Calculated properties

formula & symmetry & functional & result \\
\hline
Cs$_2$NaCeF$_6$ & Fm$\bar{3}$m, cubic & r2SCAN+U & calculated energy band gap 2.4 eV \\
CuMg$_4$O$_5$ & C2/m, monoclinic & r2SCAN+U & shear modulus μ 112 GPa; Young's modulus of elasticity 271 GPa \\